Computed values

Mn3CoIr24 (R-3m) was studied in r2SCAN, where its compression modulus equals 326 GPa.
Fe2Pd3Si (P4/mmm) was studied in r2SCAN, where its maximum magnetic moment on an individual atom equals 3.28 μ_B, its magnetization equals 0.95 T, its spin polarization ratio at the Fermi energy (absolute value) equals 61 % and its magnetic energy difference ΔE = E_other − EFM (lowest-energy other order) equals 5 meV per magnetic atom.
tetragonal LaAg₃Sb₂ (#129) was studied in r²SCAN+rVV10, where its formation energy from the elements equals -0.55 eV per atom.
trigonal Hf₂Zr₂Mn₆InGa (#164) was studied in r²SCAN+DMFT at 600 K with a fixed double counting, where its magnetic-ion share of the DMFT DOS at the gap edge where that share is smaller (0 if gapless or if a wide band sets the gap) equals 0.00 %.
Within r²SCAN+U, trigonal CoFeIn₂O₆ (#156) is found to have a shear modulus of elasticity of 75 GPa and a modulus of elasticity in tension of 198 GPa.
triclinic SrV₂O₄Se₂ (#2) was studied in r²SCAN+U, where its density ρ equals 4.20 g/cm^3 and its total density of states (TDOS) at EF equals 0.06 per eV per atom.
Within r2SCAN, monoclinic YMgAuO₃ (#8) is found to have an atomic volume of 13.6 Å^3/atom.
Within a learned potential, harmonic, on a structure that the potential relaxed and DFT didn't, monoclinic MoCoPd₃P₅ (#4) is found to have a MLIP-predicted lowest ω_opt(Γ) (< 0 if imaginary) of 22 cm⁻¹, a highest Γ-point phonon frequency without LO-TO splitting (machine-learning potential) of 489 cm⁻¹, a minimum phonon frequency over cell-doubling q-points with a machine-learned interatomic potential (negative values denote imaginary frequencies) of 14 cm⁻¹, a largest imaginary phonon frequency from a machine-learning potential (given as negative, 0 if none) of 0 cm⁻¹, a highest phonon wavenumber calculated with a machine-learning force field of 490 cm⁻¹ and an average phonon frequency from a machine-learning interatomic potential of 246 cm⁻¹.
Within r2SCAN, the tetragonal MnCo₃(111) surface (#123) is found to have a work function of 4.77 eV.
the rhombohedral PtGaAl(112̄0) surface (#166) was studied in r2SCAN, where its work function equals 4.60 eV.
Within r2SCAN, rhombohedral AlV₁₄N₁₅ (#166) is found to have a net magnetization of 0.00 μB/atom.
monoclinic Nd₂Tb₄O₈(O₂) (#10) was studied in r²SCAN+rVV10, where its density ρ equals 8.07 g/cm^3 and its energy above the lowest-energy combination of other phases equals 30 meV per atom.
BaSrIn2Se5 (Pbca) was studied in r2SCAN, where its computed direct band gap equals 1.94 eV.
Within r2SCAN, the orthorhombic Co₂NiB₂(111) surface (#65) is found to have a work function of 5.10 eV.
Cu2CoGeS4 (I-42m) was studied in HSEsol, where its formation energy from the elements equals -0.57 eV per atom.
Within r2SCAN, the tetragonal PdPt₉(121) surface (#83) is found to have a work function of 5.66 eV.